- Ta2Co3Ni2 in No. 12: r2SCAN+SOC MCA constant 0.38 MJ/m³, magnetocrystalline anisotropy (MCA) 0.068 meV per magnetic atom, magnetic anisotropy field HK 2.4 T, hardness parameter κ 1.71, theoretical maximum energy product 32 kJ/m³
- Hf3Fe2In3 in No. 189: r2SCAN+SOC MCA constant 1.22 MJ/m³, magnetocrystalline anisotropy (MCA) 0.58 meV per magnetic atom
- Fe2Ga in No. 189: r2SCAN+SOC MCA constant 0.069 MJ/m³, magnetocrystalline anisotropy (MCA) 0.0081 meV per magnetic atom, magnetic anisotropy field HK 0.11 T, hardness parameter κ 0.18, theoretical maximum energy product 129 kJ/m³
- Sr2MnPd3Ge4 in No. 115: r2SCAN+SOC MCA constant 0.098 MJ/m³, magnetocrystalline anisotropy (MCA) 0.12 meV per magnetic atom
- Co7Pt3 in No. 12: r2SCAN+SOC MCA constant 0.96 MJ/m³, magnetocrystalline anisotropy (MCA) 0.11 meV per magnetic atom, magnetic anisotropy field HK 1.7 T, hardness parameter κ 0.78, theoretical maximum energy product 395 kJ/m³
- Ti2MoCo in No. 123: r2SCAN+SOC MCA constant -0.14 MJ/m³, magnetocrystalline anisotropy (MCA) -0.050 meV per magnetic atom
- GdBiOSe2 in No. 129: r2SCAN+SOC MCA constant 0.23 MJ/m³, magnetocrystalline anisotropy (MCA) 0.17 meV per magnetic atom
- KMnVBr6 in No. 15: r2SCAN+SOC MCA constant 0.0048 MJ/m³, magnetocrystalline anisotropy (MCA) 0.0042 meV per magnetic atom
- Sc3CoNi2 in No. 65: r2SCAN+SOC MCA constant 0.0011 MJ/m³, magnetocrystalline anisotropy (MCA) 0.0006 meV per magnetic atom
- MgNi9Ge2 in No. 123: r2SCAN+SOC MCA constant 0.054 MJ/m³, magnetocrystalline anisotropy (MCA) 0.0092 meV per magnetic atom
- Eu2(CN2)Br2 in No. 12: r2SCAN+SOC MCA constant 0.041 MJ/m³, magnetocrystalline anisotropy (MCA) 0.020 meV per magnetic atom
- AgMnOS in No. 129: r2SCAN+SOC MCA constant -0.27 MJ/m³, magnetocrystalline anisotropy (MCA) -0.11 meV per magnetic atom
- Hf6CrAs2 in No. 189: r2SCAN+SOC MCA constant 0.39 MJ/m³, magnetocrystalline anisotropy (MCA) 0.42 meV per magnetic atom
- Sc4FeRu in P4/mmm: r2SCAN+SOC MCA constant 0.057 MJ/m³, magnetocrystalline anisotropy (MCA) 0.042 meV per magnetic atom
- Ti4CrIr3 in P4/mmm: r2SCAN+SOC MCA constant 0.082 MJ/m³, magnetocrystalline anisotropy (MCA) 0.060 meV per magnetic atom
- Sc5TiAu6 in No. 71: r2SCAN+SOC MCA constant 0.13 MJ/m³, magnetocrystalline anisotropy (MCA) 0.19 meV per magnetic atom